DFT results

α-quartz SiO2 (P3221), C on Si's site next to interstitial O, charge 0 by r2SCAN (remark: such values missed their lab check) => initial-state O 1s binding-energy shift from the perfect crystal (one atom 3.3 Å from the defect's centre) 0.07 eV, initial-state O 1s binding-energy shift from the perfect crystal (one atom 3.4 Å from the defect's centre, the lower in value of 2 sorts there) -0.12 eV, initial-state O 1s binding-energy shift from the perfect crystal (one atom 3.4 Å from the defect's centre, the higher in value of 2 sorts there) 0.08 eV, initial-state O 1s binding-energy shift from the perfect crystal (one atom 3.7 Å from the defect's centre) 0.10 eV, initial-state O 1s binding-energy shift from the perfect crystal (one atom 3.9 Å from the defect's centre) 0.06 eV
substitutional Ga atom in the top layer of Cu(100) by BEEF-vdW on rescaled rev-vdW-DF2 geometries (remark: the same calculation in rev-vdW-DF2 missed its lab check on pure metals) => substitution energy (Ga taken from gaseous GaH3 minus 3/2 H2, Cu returned to solid Cu) -1.99 eV, segregation energy (from the like site 5.4 Å deep, negative if this site is favored) -0.26 eV
the reaction SiCl2N(CH3)2* → N(CH3)2* + SiCl2* on Si-terminated MnP-type RhSi(011) (axes b < a < c) by r2SCAN+rVV10//rev-vdW-DF2 (remark: not checked against measurements) => reaction energy (each species adsorbed separately) 0.34 eV
the transition state in the aqueous cleavage of the Si-O bond of Si(OSiH3)(CH3)2-OSiH3 (a cluster model of a low-k organosilicate) by HF with H3O⁺, 3 further explicit waters, etchant at 1 mol/L, its parts already together, direct path with no adduct; at this point: Si-F forms, Si-O breaks and 3 H transfers by B3LYP-D4/C-PCM => Si-O distance (bond to the leaving group) 1.833 Å, magnitude of the imaginary frequency 373 cm-1, Si-F distance (forming bond) 2.004 Å, angle between the forming bond and the bond to the leaving group 174 degrees
the reaction SiClI3* → SiClI2* + I* on Si-terminated Mo3Si(110) by optB88-vdW//rev-vdW-DF2 (remark: the same calculation in rev-vdW-DF2 missed its lab check; the barrier may be too low, as DFT didn't follow the whole path) => activation barrier from the adsorbed reactant 0.15 eV, energy of the transition state relative to the gas-phase reactant -2.28 eV
N-incorporated SiO₂ on 4H-SiC(112̄0), Si atom (bonded to 1 O at 1.64 Å, 2 N at 1.76 Å and 1 C at 1.87 Å; 0.8 Å into the 4H-SiC from the interface) in a stack by HSE06 ΔSCF (remark: atoms' shifts narrowly missed their lab check; one small model of the interface; the frozen core made Si's shifts 12% too large in test molecules) => core-level Si 2p binding-energy shift (relative to the mean line inside the 4H-SiC) 1.22 eV
elementary step SiFI₃* + * → SiFI₂* + I* on NiSi₂(111) with Si termination by harmonic transition-state theory on RPBE//rev-vdW-DF2 (remark: the saddle is mainly another motion than the bond's breaking) => log10 of the backward rate constant in s⁻¹ (300 °C, per site at unit coverages) -0.5, log10 of the reaction probability per collision from the gas (300 °C) -11.5
a regular O atom near the interface of amorphous HfO2 on amorphous InGaZnO4, 3.3 Å into the amorphous HfO2 from interface 2, total charge +1, reaction: O-H → H on another O, sought towards the channel's middle by r2SCAN (remark: one path at one site in one model; the reactants have a lower arrangement; the products have a lower arrangement; only H's modes are counted; not checked against measurements) => zero-point correction to the forward barrier (with hydrogen) -0.127 eV, zero-point correction to the forward barrier (with deuterium) -0.090 eV, zero-point correction to the reverse barrier (with hydrogen) -0.138 eV, zero-point correction to the reverse barrier (with deuterium) -0.098 eV, zero-point correction to the reaction energy (with hydrogen) 0.011 eV, zero-point correction to the reaction energy (with deuterium) 0.008 eV
monoclinic hafnium oxide (No. 14), tellurium at the oxygen position (Te(O)), O site, CN = 3 (Hf), d_avg = 2.08 Å, M = 1 μB (q = +1), 0 μB (q = 0) by HISS (remark: it has rearranged away from the named sites; one charge is never the lowest (negative U)) => mass-weighted displacement ΔQ between the charge states (+1/0) 3.67 amu^½ Å, largest displacement of an atom between the charge states (+1/0) 0.21 Å
Zn-Mo co-doped wurtzite AlN with 6.25% Zn and 2.08% Mo on the cation sites, zero stress, one Al₄₄Zn₃MoN₄₈ special quasirandom structure (SQS) by PBEsol (remark: the same calculation in HSE06 missed its lab check) => calculated band gap (counting any defect levels) 1.12 eV
6.9 Si atoms/nm² at the interface between CsCl-type NiAl(110) and CsCl-type NiAl(110), bottom layer named first, in-plane close-packed directions parallel by r2SCAN + Landauer transport (remark: this method missed its lab check on sharp joins of pure metals; an idealized interface; a lower structure may exist) => specific resistance 0.638 fΩ m², mean electron reflection probability 39.6 %, Landauer conductance per area 0.6204 ×10¹⁵ S/m²
the reaction MoI* + H* → Mo* + HI* on Mo(111) by rev-vdW-DF2 (remark: this method puts whole depositions too far uphill) => reaction energy (each species adsorbed separately) 2.32 eV
clean Ru(0001), reaction [C4H9S]* + Ru(tmm)(CO)3 → [C4H9S]Ru(tmm)(CO)2* + CO (Ru(tmm)(CO)3 = tricarbonyl(trimethylenemethane)ruthenium) at a full inhibitor layer of butanethiol (bound by BuSH → C4H9S* + ½ H2; 5.7 per nm²), less one molecule per cell,, in-plane cell area 1.57 nm², pressure of the gas 10 Pa by transition-state theory on optB88-vdW//r2SCAN+rVV10 (remark: not checked against measurements; from a constrained structure, not a true saddle; the true top may be higher; with estimated vibrations) => log10 of the rate constant of the reaction from the adsorbed state in s⁻¹ (250 °C) -6.0
amorphous InGaZnO_x (In/Ga/Zn molar ratio 1/1/2), O atom (bonded to 1 In and 3 Zn; 3.25 Å from the defect) at an O vacancy (charge +2; the missing O was bonded to 1 In, 1 Ga and 2 Zn; nearest metals Zn at 1.8 Å, In at 2.3 Å, Zn at 2.5 Å, Zn at 3.0 Å and Ga at 3.1 Å) by r2SCAN (remark: not checked against measurements; a learned potential made the glass; includes a lasting rearrangement of the glass; without the cell's charged background, about 0.2 eV higher per unit of positive charge; with the core hole its sign may differ) => initial-state O 1s binding-energy shift (relative to its element's mean in the defect-free film) -0.04 eV, initial-state O 1s binding-energy shift (relative to the same atom without the defect) 0.14 eV
cristobalite-like germanium diselenide (No. 122), nitrogen at the selenium position (N(Se)) by HSE06 (remark: a lower state may be missing; not checked against measurements) => emission width at 300 K (electron capture at charge 0) 0.41 eV
Al (Fm-3m), cleavage through a sheet of Y on Al sites in the (111) plane, 3.63 Y per nm² or 1 per 4 primitive cells of the plane, neutral cell, cut between atomic planes 2.30 Å apart by r2SCAN => rigid separation energy (at a rigid opening of 2.2 Å) 1.621 J/m², rigid separation energy (rigidly separated, far apart) 1.826 J/m²
the gas-phase dissociation SeHF → SeH + F by CCSD(T)//ωB97X-D3(BJ) (remark: not checked against measurements) => bond dissociation energy at 0 K 3.27 eV
4H-silicon carbide, phosphorus in an interstitial position (Pᵢ), lowest-energy state along the hop path by HSE06 (remark: a rival form or path lies close; not checked against measurements) => lowest principal value of the elastic dipole (positive if it expands the crystal) (charge -1, Fermi level at the valence band top) 24.7 eV, middle principal value of the elastic dipole (positive if it expands the crystal) (charge -1, Fermi level at the valence band top) 34.3 eV, highest principal value of the elastic dipole (positive if it expands the crystal) (charge -1, Fermi level at the valence band top) 40.1 eV
w-Al₀.₈₃Sc₀.₁₇N with mutually compensating cation and nitrogen vacancies (2.08% and 2.08% of the respective sublattices), zero stress, one Al₃₉Sc₈N₄₇ special quasirandom structure (SQS) by r2SCAN+rVV10 => mean Born effective charge of Al (perpendicular to c) 2.57 e, mean Born effective charge of Al (along c) 2.69 e, mean Born effective charge of Sc (perpendicular to c) 3.00 e, mean Born effective charge of Sc (along c) 3.32 e, mean Born effective charge of N (perpendicular to c) -2.64 e, mean Born effective charge of N (along c) -2.80 e
SiHOH* dissociation to OH* + SiH* on Mo₅Si₃(110)-Si by RPBE//rev-vdW-DF2 => activation barrier from the adsorbed reactant 0.96 eV
a-HfO₂/a-In₃GaZn₂O₈ stack, In atom (bonded to 5 O at 2.04 to 2.23 Å; 2.4 Å from the defect's centre; 2.5 Å into the amorphous In3GaZn2O8 from the interface) at an O vacancy (charge +2; 1.6 Å into the amorphous In3GaZn2O8 from the interface) in a stack by r2SCAN ΔSCF on HSE06 geometries (remark: atoms' shifts narrowly missed their lab check; one small model of the interface; includes a wider rearrangement of the stack) => core-level In 3d binding-energy shift (relative to the mean line inside the amorphous In3GaZn2O8 without the defect) 0.47 eV
aqueous cleavage of the Sb-O bond of Sb(OH)2-OSb(OH)2 (a cluster model of the native oxide of a III-V compound of Sb) by acid hydrolysis with H3O⁺, plus 3 explicit H2O, etchant conc. 1 M, proceeding associatively by B3LYP-D4/C-PCM (remark: this method missed its lab check; probably too high, as the hydronium must stay beside the bond) => Gibbs energy rise at 25 °C (between the two points that set ωB97M-V's barrier) 4.1 kJ/mol
gas-phase ion-pair formation e⁻ + CoCl2(NCMe) → CoCl(NCMe)⁺ + Cl⁻ + e⁻, NCMe: acetonitrile by r2SCAN-D4//ωB97X-D3(BJ) (remark: not checked against measurements) => thermochemical threshold energy at 0 K 7.13 eV
amorphous InGaZnO_x (In/Ga/Zn molar ratio 2/1/2), O atom (bonded to 1 In and 3 Zn at 1.97 to 2.15 Å), quenched sample no. 1, free of defects by r2SCAN (remark: such values missed their lab check; a learned potential made the glass; the sign means little, as η is near 1) => quadrupole coupling C_Q of ¹⁷O -2.20 MHz, field-gradient asymmetry η 0.93